Computed values

H2O-adsorbed hydroxylated anatase TiO2 (001) surface, 4.7 terminal OH groups/nm² (coverage 0.78 per nm², intact) was studied in r2SCAN+rVV10 (remark: the real surface's reconstruction is left out), where its net Bader charge of the adsorbate equals 0.03 e and its VL shift upon adsorption equals -0.16 eV.

Within r2SCAN+rVV10, atomic F adsorbed on α-cristobalite SiO2(101) with 4.9 F per nm² (coverage 0.61 per nm²) (remark: a bond of the surface opens) is found to have a net Bader charge of the adsorbate of -0.86 e, a VL shift upon adsorption of 0.04 eV and an adsorbate magnetic moment, Hirshfeld spin analysis, magnitude of 0.00 Bohr magnetons.

AlHMe2 adsorbed on bare Ir(111) (coverage 0.98 per nm², intact) was studied in r2SCAN+rVV10 (remark: at best metastable, as a reacted form is lower in r2SCAN+rVV10), where its net Bader charge of the adsorbate equals 0.14 e and its work function change upon adsorption equals -0.69 eV.

CHC adsorbed on Si-terminated Mo3Si(110) was studied in rev-vdW-DF2, where its net Bader charge of the adsorbate equals -1.98 e, its ΔΦ upon adsorption (1 adsorbate per 1.35 nm²) equals 0.01 eV and its harmonic ν_max of the adsorbate equals 2843 cm^-1.

Within r2SCAN+rVV10, GeCl4 on the Si(100)-(2×1):H surface, one H on every dimer atom (coverage 0.85 per nm², intact) (remark: at best metastable, as a reacted form is lower in r2SCAN+rVV10) is found to have a net Bader charge of the adsorbate of -0.02 e and a VL shift upon adsorption of -0.01 eV.

SiF4 adsorbed on bare rutile SnO2(110) (coverage 0.78 per nm², intact) was studied in r2SCAN+rVV10 (remark: at best metastable, as a reacted form is lower in r2SCAN+rVV10), where its net Bader charge of the adsorbate equals -0.02 e and its VL shift upon adsorption equals 0.72 eV.

SiH2N(CH3)2 adsorbed on Ru/Si-terminated CsCl-type RuSi(110) was studied in rev-vdW-DF2, where its net Bader charge of the adsorbate equals -0.03 e, its ΔΦ upon adsorption (1 adsorbate per 0.97 nm²) equals -1.09 eV and its harmonic ν_max of the adsorbate equals 3036 cm^-1.

a CH3CCH3 adsorbate on γ-phase TiAl(110) with Al termination was studied in rev-vdW-DF2, where its net Bader charge of the adsorbate equals -1.37 e, its ΔΦ upon adsorption (1 adsorbate per 1.37 nm²) equals 0.05 eV and its harmonic ν_max of the adsorbate equals 2975 cm^-1.

Within r2SCAN+rVV10, HfCl4 on a free-standing graphene monolayer (coverage 0.77 per nm², intact) is found to have a net Bader charge of the adsorbate of 0.00 e and a work function change upon adsorption of 0.08 eV.

Within r2SCAN+rVV10, AlMe3 adsorbed on fluorinated α-Al2O3(0001), with 5.1 terminal F and 5.1 bridging F per nm² (coverage 0.73 per nm², intact) (remark: partly dissociated, with a bond stretched by over 18%; at best metastable, as a reacted form is lower in r2SCAN+rVV10) is found to have a net Bader charge of the adsorbate of 0.16 e and a VL shift upon adsorption of -1.22 eV.

Within r2SCAN+rVV10, Mo(NMe2)4 adsorbed on bare W(110) (coverage 0.88 per nm², intact) (remark: partly dissociated, with a bond stretched by over 18%; at best metastable, as a reacted form is lower in r2SCAN+rVV10) is found to have a net Bader charge of the adsorbate of -1.05 e and a work function change upon adsorption of -1.95 eV.

Si_ad on Mo(111) was studied in rev-vdW-DF2, where its net Bader charge of the adsorbate equals -0.48 e, its ΔΦ upon adsorption (1 adsorbate per 1.2 nm²) equals 0.10 eV and its harmonic ν_max of the adsorbate equals 294 cm^-1.

Within rev-vdW-DF2, SiH3 adsorbed on Ni-terminated δ-Ni2Si(100) (axes b < a < c) precovered with 1.9 (EtCp) per nm² (1.57 nm² cell) is found to have a net Bader charge of the adsorbate of 0.01 e, an adsorption-induced work function change of 0.10 eV and a harmonic ν_max of the adsorbate of 2066 cm^-1.

Within rev-vdW-DF2, O* on Ru(0001) with 3.9 pre-adsorbed CO* per nm² (1.02 nm² cell) is found to have a net Bader charge of the adsorbate of -0.86 e, an adsorption-induced work function change of 0.03 eV and a harmonic ν_max of the adsorbate of 472 cm^-1.

CH3N(CH3)NH adsorbed on the N/Ti termination of TiN(100) was studied in rev-vdW-DF2, where its net Bader charge of the adsorbate equals -0.56 e, its ΔΦ upon adsorption (1 adsorbate per 1.07 nm²) equals -0.34 eV and its harmonic ν_max of the adsorbate equals 3294 cm^-1.

Within rev-vdW-DF2, CH3CH(CH3)NC(CH3)N on Cu(111) is found to have a net Bader charge of the adsorbate of -0.83 e, a ΔΦ upon adsorption (1 adsorbate per 0.9 nm²) of -1.08 eV and a harmonic ν_max of the adsorbate of 3053 cm^-1.

Within rev-vdW-DF2, CHC on Co(0001) is found to have a net Bader charge of the adsorbate of -0.83 e, a ΔΦ upon adsorption (1 adsorbate per 0.85 nm²) of -0.22 eV and a harmonic ν_max of the adsorbate of 3034 cm^-1.

Within rev-vdW-DF2, CCHCHCHCCHCH2CO on Rh(111) is found to have a net Bader charge of the adsorbate of -0.88 e, a ΔΦ upon adsorption (1 adsorbate per 1.01 nm²) of -0.94 eV and a harmonic ν_max of the adsorbate of 3065 cm^-1.

Within rev-vdW-DF2, COH adsorbed on Al-terminated θ-CuAl2(001) is found to have a net Bader charge of the adsorbate of -1.87 e, a ΔΦ upon adsorption (1 adsorbate per 1.46 nm²) of 0.01 eV and a harmonic ν_max of the adsorbate of 3616 cm^-1.

CH3NCH on Ni(111) was studied in rev-vdW-DF2, where its net Bader charge of the adsorbate equals -0.40 e, its ΔΦ upon adsorption (1 adsorbate per 0.85 nm²) equals -0.94 eV and its harmonic ν_max of the adsorbate equals 3016 cm^-1.

HBr adsorbed on a free monolayer of MoS2, with one top S in 16 missing (coverage 0.72 per nm², intact) was studied in r2SCAN+rVV10, where its net Bader charge of the adsorbate equals -0.05 e and its VL shift upon adsorption equals 0.16 eV.

Within r2SCAN+rVV10, InMe3 adsorbed on a free monolayer of WSe2 (coverage 0.66 per nm², intact) is found to have a net Bader charge of the adsorbate of -0.04 e and a VL shift upon adsorption of 0.15 eV.

AlMe2Cl adsorbed on chlorinated monoclinic HfO2(-111), with 2.3 terminal Cl and 6.9 bridging Cl per nm² (coverage 0.76 per nm², intact) was studied in r2SCAN+rVV10, where its net Bader charge of the adsorbate equals 0.02 e and its VL shift upon adsorption equals 0.41 eV.

Within rev-vdW-DF2, Rh(Me-amd) adsorbed on Si-terminated MnP-type RhSi(011) (axes b < a < c) (Me-amd: N,N'-dimethylacetamidinate) is found to have a net Bader charge of the adsorbate of -0.95 e, a ΔΦ upon adsorption (1 adsorbate per 1.58 nm²) of -0.89 eV and a harmonic ν_max of the adsorbate of 3077 cm^-1.

cyclic CH2CH2CH2CH2CH adsorbed on Al-terminated RuAl(100) was studied in rev-vdW-DF2, where its net Bader charge of the adsorbate equals -0.84 e, its ΔΦ upon adsorption (1 adsorbate per 1.07 nm²) equals 0.07 eV and its harmonic ν_max of the adsorbate equals 2989 cm^-1.

Within r2SCAN+rVV10, clean Cu2O(111) with adsorbed N2O (coverage 0.81 per nm², intact) (remark: distant slab atoms move, so it may depend on the cell's size; the surface is metastable, as it has a lower form) is found to have a net Bader charge of the adsorbate of -0.07 e and a VL shift upon adsorption of -0.47 eV.

CF4 on Si0.5Ge0.5(100) where every dimer has OH on its Si atom and H on its Ge atom, these alternating sides along the row (coverage 0.82 per nm², intact) was studied in r2SCAN+rVV10 (remark: one random arrangement of the alloy), where its net Bader charge of the adsorbate equals -0.03 e and its VL shift upon adsorption equals 0.00 eV.

HNMe2 adsorbed on bare Pd(111) (coverage 0.95 per nm², intact) was studied in r2SCAN+rVV10, where its net Bader charge of the adsorbate equals 0.19 e and its work function change upon adsorption equals -1.10 eV.

RuCp2 adsorbed on bare NiAl(110) (coverage 1.08 per nm², intact) was studied in r2SCAN+rVV10, where its net Bader charge of the adsorbate equals -0.04 e and its work function change upon adsorption equals -0.56 eV.

Within r2SCAN+rVV10, H2O on β-Si3N4(0001) (6.0 Si-H/nm², 6.0 NH/nm²) (coverage 0.67 per nm², intact) is found to have a net Bader charge of the adsorbate of -0.02 e and a VL shift upon adsorption of -0.10 eV.

SiH3(NiPr2) adsorbed on hydroxylated monoclinic ZrO2(-111), with 4.5 bridging OH per nm² (coverage 0.75 per nm², intact) was studied in r2SCAN+rVV10 (remark: a bond of the surface opens), where its net Bader charge of the adsorbate equals 0.27 e and its VL shift upon adsorption equals 0.06 eV.

HBr on the clean bixbyite Y2O3(111) surface (coverage 0.52 per nm², intact) was studied in r2SCAN+rVV10 (remark: at best metastable, as a reacted form is lower in r2SCAN+rVV10), where its net Bader charge of the adsorbate equals -0.01 e and its VL shift upon adsorption equals -0.17 eV.